Calculated properties

According to HSE06 ΔSCF on r²SCAN+rVV10 geometries, a C atom (in C3H8O2Ti; bonded to H, O and 2 C) of the adsorbed product of the step (O)2Ti(OiPr)2* + H2O → (O)2Ti(OH)(OiPr)* + iPrOH (earlier: Ti(OiPr)4 binds at O-H and loses OiPr as iPrOH, then the grafted group loses OiPr as iPrOH to another O-H) on hydroxylated anatase TiO$_{2}$ (001) facet with 4.7 singly coordinated OH groups per nm² (coverage 0.78 per nm²) (remark: its lab check passed, but had no case like this; the real surface's full reconstruction is left out; the product may have lower forms) has a C 1s BE (vs. E$_{vac}$ of the adsorbate-free surface, one-point calibration to experiment) of 291.68 eV.
According to HSE06 on r²SCAN geometries, an O atom (bonded to 4 In; 3.50 Å from the defect) at an O vacancy (charge +2; the missing O was bonded to 3 In; nearest metals In at 2.3 Å, In at 2.4 Å, In at 2.4 Å, In at 3.2 Å and In at 3.5 Å) in amorphous In-Zn-O with In:Zn = 5:1 (remark: such values missed their lab check; a learned potential made the glass) has a C_Q (e²qQ/h) of ¹⁷O of 2.95 MHz.